First-principles data

| formula | case | method | remark | result |
|---|---|---|---|---|
| Al(CH3CH(CH2)CH3)(EtCp) adsorbed on Al/Ru-terminated RuAl(110) | - | rev-vdW-DF2 | an adsorbate's ring lies on the surface, and has nearly left its metal; some starts fell apart, so it may be short-lived | closest Al(ads)–Ru(surf) contact 2.52 angstrom; shortest Al-Al bond length at the adsorbate/surface interface 2.60 angstrom; closest C(ads)–Ru(surf) contact 2.23 angstrom; closest C(ads)–Al(surf) contact 2.27 angstrom; maximum Al–C bond distance in the adsorbate 2.23 angstrom; r_max(C–C), adsorbate-internal bonds 1.53 angstrom |
| Al(acac)(CH3)(ads) on Ru(10-11) | acac: acetylacetonate | rev-vdW-DF2 | - | closest Al(ads)–Ru(surf) contact 2.54 angstrom; closest C(ads)–Ru(surf) contact 2.13 angstrom; closest O(ads)–Ru(surf) contact 2.16 angstrom; Al-C bond length of the adsorbed species 1.96 angstrom; r_max(C–C), adsorbate-internal bonds 1.51 angstrom; Al-O bond length of the adsorbed species 1.84 angstrom |